DFT results

chalcopyrite cadmium germanium arsenide, Li replacing Cd (Li_Cd), 1 in 8; HSE06 hybrid DFT; calculated widest gap near the Fermi level: 0.655 eV; calculated gap between filled and empty levels: 0.000 eV; vs measured: undoped CdGeAs2 (chalcopyrite, I-42d): band gap = 0.53 eV (298 K)
tetragonal AgCuCdSiSe4 [#82]; mBEEF; calculated widest gap near the Fermi level: 0.819 eV; calculated gap between filled and empty levels: 0.819 eV
tetragonal Ga4NPAs2 [#115], neutral N interstitial (N_i), 32-atom cell; HISS; calculated widest gap near the Fermi level: 1.492 eV; calculated gap between filled and empty levels: 1.492 eV; net spin moment of the cell: 1 μB; largest spin moment on one atom: 0.244 μB
rhombohedral calcium hexafluorotitanate [#148]; HSE06 hybrid DFT; calculated widest gap near the Fermi level: 7.044 eV; calculated gap between filled and empty levels: 7.044 eV